With rev-vdW-DF2, we obtain for an ordered monolayer of the amine C8H19N (R-NH2 → RNH2*, R = octyl) on bare WC(0001), ending in W (molecules packed at 5.47 per nm², 2 to a cell) (remark: not checked against measurements) a reaction energy per molecule (from the uncoated surface and the gas, negative if favourable) of -1.60 eV, a reaction energy per area (from the uncoated surface and the gas, negative if favourable) of -8.7 eV/nm² and a work function of the uncoated surface of 5.11 eV. Calculations on the Ar atom at the Cu/Ta2N coincidence interface with Cu(111) parallel to Ta-terminated trigonal Ta2N(0001) (1 solute per 0.72 nm², 13:9 surface unit cell match, twist angle 13.9°, Ta2N strain -1.2% and -1.2%) with DFT-PBEsol (remark: the same calculation in r2SCAN missed its lab check; an idealized interface, with no sites tried inside the Ta2N; the conductor would break within itself first) yield a Rice-Wang change in the work of separation per solute atom (negative if embrittling) (solute on the Ta2N fracture surface) of -5.49 eV. With rev-vdW-DF2, we obtain for an ordered monolayer of the amine C6H7N (R-NH2 → RNH2*, R = phenyl) on bare rutile GeO2(110) (4.2 molecules per nm², 3 per cell) (remark: this kind of calculation missed its lab check; sensitive to the slab's thickness; not every molecule is bonded to the surface) a monolayer thickness (from the uncoated surface's top atom to the molecules', not counting H) of 4.5 Å. Calculations on a single C adatom on Pd(100) with RPBE (remark: the same calculation in r2SCAN+rVV10 missed its lab check on barriers; the saddle lies beneath the surface; the program warned about an electronic state; the slab's magnetism may be an artefact) yield a hopping diffusion barrier in the easiest direction of 1.024 eV. With LAK on r2SCAN geometries, we obtain for an O atom (bonded to 3 In; 3.92 Å from the defect) at an O vacancy holding one H (charge +1; as H on metal; the missing O was bonded to 2 In and 1 Ga; nearest metals Ga at 1.9 Å, In at 2.3 Å, In at 2.6 Å, In at 3.2 Å and In at 3.4 Å) in In-Ga-O in the amorphous phase (In:Ga at. ratio 2:1) (remark: such values missed their lab check; a learned potential made the glass) a quadrupole coupling C_Q of ¹⁷O of 5.42 MHz. Calculations on polar orthorhombic (Pca21) HfO2 with N on 3.12% of the anion sites and F on 3.12% of the anion sites (stress-free, Hf32O60N2F2 cell, uniform polarization reversal with the polar and spacer layers swapping roles) with r2SCAN+rVV10 yield a mean travel of the anions relative to the cations of 0.545 Å and an effective charge of an anion over its travel of -1.93 e. With r2SCAN+rVV10, we obtain for a reconstructed α-cristobalite SiO2(101) with NH2, after replacing 2.5 NH2 per nm² by F (1.63 nm^2 surface supercell) (remark: the surface is metastable, as it has a lower form) a mean Bader charge before the modification (surface Si bonded to 1 F of the added atoms) of 3.33 e, a mean Bader charge after the modification (surface Si bonded to 1 F of the added atoms) of 3.37 e, a mean length of the intact back bonds to O before the modification (surface Si bonded to 1 F of the added atoms) of 1.622 Å and a mean length of the intact back bonds to O after the modification (surface Si bonded to 1 F of the added atoms) of 1.608 Å. With LAK on r2SCAN geometries, we obtain for a Ga atom (bonded to 4 O; 3.66 Å from the defect) at an O vacancy holding one H (charge +1; as H on metal; the missing O was bonded to 1 In and 2 Ga; nearest metals Ga at 1.8 Å, In at 2.3 Å, Ga at 3.0 Å, Ga at 3.6 Å and Ga at 3.7 Å) in In-Ga-O in the amorphous phase (In:Ga at. ratio 1:5) (remark: such values missed their lab check; a learned potential made the glass; includes a lasting rearrangement of the glass) a quadrupole coupling C_Q of ⁷¹Ga of 11.1 MHz. With harmonic transition-state theory on optB88-vdW//rev-vdW-DF2, we obtain for the reaction Ti(N(CH3)2)2Cl* → Ti(N(CH3)2)2* + Cl* on Si/Ti-terminated C54-TiSi2(131) (axes a < b < c) (remark: the same calculation in rev-vdW-DF2 missed its lab check on barriers; the barrier may be too low, as DFT didn't follow the whole path) a log10 of the forward rate constant in s⁻¹ (200 °C) of 3.9, a log10 of the forward rate constant in s⁻¹ (300 °C) of 5.6, a log10 of the forward rate constant in s⁻¹ (400 °C) of 6.8 and a log10 of the backward rate constant in s⁻¹ (300 °C, per site at unit coverages) of 4.9. Calculations on an O atom (bonded to 3 In at 2.03 to 2.17 Å) in non-crystalline In–Ga–Zn oxide with [In]:[Ga]:[Zn] = 4:1:1 (defect-free quenched configuration #6) with HSE06 on r2SCAN geometries (remark: such values missed their lab check; a learned potential made the glass) yield a quadrupole coupling C_Q of ¹⁷O of 4.99 MHz. Calculations on Li in an interstitial position (Li_i) in alpha-germanium selenide (Δμ_i = 0 for all elements, relative to the elemental phases) with rev-vdW-DF2 with HSE06 band edges (remark: a lower state may be missing; not checked against measurements) yield a formation energy with Fermi level in mid gap of -0.67 eV and a most stable charge with Fermi level in mid gap of 1 e. Calculations on an As dangling bond (backed by three Ga) with added H near the interface of HfO2 on GaAs(110) (1.1 Å into the GaAs from interface 2, the lower (110) face of GaAs against HfO2) with DFT-HSE06 (remark: one site in one model; one charge is only metastable; a lower structure may be missing; the passivant doesn't stay bonded at the defect; the defect moves or rebonds away from this site; a nearby site is lower; a lower state of another sort isn't counted; includes a wider rearrangement of the stack; its depth differs with its charge; this method missed its lab check) yield a transition level above valence band of GaAs (-1/-2) of 1.34 eV. Calculations on an O atom (neighbours Ga at 1.90 Å (which has 4 O), Zn at 2.04 Å (4 O), Zn at 2.19 Å (4 O), In at 2.21 Å (5 O); 2.19 Å from the defect) at an O vacancy (charge 0; the missing O was bonded to 3 In and 1 Zn; nearest metals In at 2.2 Å, In at 2.3 Å, Zn at 2.4 Å, Zn at 3.2 Å and Zn at 3.2 Å) in non-crystalline In–Ga–Zn oxide with [In]:[Ga]:[Zn] = 2:1:3 with HSE06 ΔSCF on r2SCAN geometries (remark: not checked against measurements; a learned potential made the glass; it may ionize in a larger cell; includes a lasting rearrangement of the glass) yield a core-level O 1s binding-energy shift (relative to its element's mean in the defect-free film) of 0.51 eV. With ωB97M-V//ωB97X-D3(BJ), we obtain for the gas-phase dissociation Zr(OMe)4(OMe2) → Zr(OMe)4 + Me2O (remark: not checked against measurements) a bond dissociation energy at 0 K of 0.46 eV. Calculations on a Ga atom (bonded to 4 O at 1.82 to 1.88 Å) (the lower in coupling of 2 such) in amorphous Ga-Zn oxide (Ga:Zn = 1:1) (defect-free, quenched sample 7) with DFT-r2SCAN (remark: such values missed their lab check; a learned potential made the glass) yield a quadrupole coupling C_Q of ⁷¹Ga of -13.5 MHz and a field-gradient asymmetry η of 0.55. With DFT-PBEsol, we obtain for titanium aluminide (No. 123) (L1₀, uniaxial compressive stress along [110], all other stress components zero) a true compressive stress (at 12% compressive strain) of 28.0 GPa. With DFT-HSE06, we obtain for a pair made of substitutional Hf on the Al site and substitutional Mg on the Al site (HfAl–MgAl) in θ-alumina (No. 12) (charge +1, spin 1/2, on the Al site with 6 O at a mean 1.93 Å and the Al site with 6 O at a mean 1.93 Å, about C1 symmetry, nucleus: O with 3 Al at 1.76 to 1.89 Å, 2.93 Å from the atom with the most spin) (remark: HSE06, which gave the structure, may spread the hole too far) a net p spin on the atom (in its PAW sphere) of 0.034 electrons. With DFT-r2SCAN, we obtain for a Zn atom (neighbours O at 1.92, 2.01 and 2.02 Å; H at 1.60 Å; nearest metal Zn at 2.80 Å; 1.6 Å from the defect) at interstitial H (charge -1; as H on metal; nearest metals Zn at 1.6 Å, Zn at 1.7 Å, Ga at 2.7 Å, Zn at 3.0 Å and Ga at 3.5 Å) in amorphous Ga-Zn oxide (Ga:Zn = 1:2) (remark: not checked against measurements; a learned potential made the glass; usually not the lowest form at this charge; includes a lasting rearrangement of the glass; without the cell's charged background, about 0.2 eV higher per unit of positive charge; with the core hole its sign may differ) an initial-state Zn 1s binding-energy shift (relative to its element's mean in the defect-free film) of 0.59 eV and an initial-state Zn 1s binding-energy shift (relative to the same atom without the defect) of 0.16 eV. Calculations on an In atom (bonded to 5 O and 1 H; to 5 O without the defect; 2.08 Å from the defect) at interstitial H (charge -1; as H on metal; nearest metals In at 1.8 Å, In at 2.1 Å, In at 2.4 Å, Zn at 3.0 Å and Zn at 3.1 Å) in In-Zn-O in the amorphous phase (In:Zn at. ratio 2:1) with HSE06 on r2SCAN geometries (remark: such values missed their lab check, which had only other elements; a learned potential made the glass; usually not the lowest form at this charge) yield a quadrupole coupling C_Q of ¹¹⁵In of 388 MHz. Calculations on one adsorbed Bi atom on an Mo(211) substrate with transition-state theory on RPBE with r2SCAN+rVV10's prefactor (remark: the same calculation in r2SCAN+rVV10 missed its lab check on barriers) yield a rate per path of hopping in the easiest direction (25 °C) of 830000 s⁻¹, a rate per path of hopping in the easiest direction (100 °C) of 1.4e+07 s⁻¹, a rate per path of hopping in the easiest direction (250 °C) of 3.7e+08 s⁻¹ and a rate per path of hopping in the easiest direction (400 °C) of 2.3e+09 s⁻¹. Calculations on substitutional Ta on the Al site (TaAl) in Ga7AlAs8 (No. 216) (chemically ordered alloy) with DD-RSH-CAM yield a zero phonon line (electron capture at charge +1) of 1.08 eV, a relaxation energy (electron capture at charge +1) of 0.09 eV, an emission peak if radiative (electron capture at charge +1) of 1.00 eV and an emission width at 300 K (electron capture at charge +1) of 0.16 eV. Calculations on interstitial Si near the interface of Si4O5N2 on Si(001) (0.3 Å into amorphous Si4O5N2 from interface 1, bonded to 1 N + 3 Si at charge +2 and to 1 O + 2 Si at charge -2) with HISS (remark: one site in one model; includes a wider rearrangement of the stack; the defect moves or rebonds away from this site; not converged with the cell's size; a charge may be bound only by the small cell; the same calculation in HSE06 missed its lab check) yield an effective correlation energy U (charge 0) of 4.13 eV. Calculations on a Zn atom (bonded to 3 O; to 4 O without the defect; 1.91 Å from the defect) at an O vacancy (charge 0; the missing O was bonded to 2 In and 2 Zn; nearest metals In at 1.5 Å, Zn at 1.9 Å, Zn at 2.4 Å, In at 2.5 Å and Zn at 2.9 Å) in In-Zn-O in the amorphous phase (In:Zn at. ratio 1:2) with HSE06 on r2SCAN geometries (remark: such values missed their lab check; a learned potential made the glass; includes a lasting rearrangement of the glass) yield a quadrupole coupling C_Q of ⁶⁷Zn of 14.4 MHz. Calculations on an O atom (bonded to 3 In and 1 Ga; 3.70 Å from the defect) at interstitial H (charge -1; as H on metal; nearest metals Ga at 1.7 Å, In at 1.9 Å, Ga at 3.1 Å, Ga at 3.2 Å and In at 3.2 Å) in amorphous In-Ga oxide (In:Ga = 1:2) with LAK on r2SCAN geometries (remark: such values missed their lab check; a learned potential made the glass; usually not the lowest form at this charge; includes a lasting rearrangement of the glass) yield a quadrupole coupling C_Q of ¹⁷O of 1.81 MHz.